| compound | theory | ΔE vs. quartz [kJ/mol per T] |
|---|---|---|
| STF-framework SiO2 at a temperature of 360 K and a pressure of 8 bar | PBE-D3(BJ) | 10.8 |
| cancrinite-type AlPO4 at 3 bar and 370 K | PBE-D3(BJ) | 10.4 |
| ATS-type BPO4 at 420 K and 8 bar | PBE-D3(BJ) | 2.84 |